Computed values

- SrZnC₂O₆ (No. 148), sulfur substitutional on oxygen, S doping level: 16.7%: HSE a-axis lattice constant 5.078 Å, cell parameter along the c axis 17.70 Å, ⟨dNN⟩ at the dopant site 1.757 Å, volume change per atom 12.10 %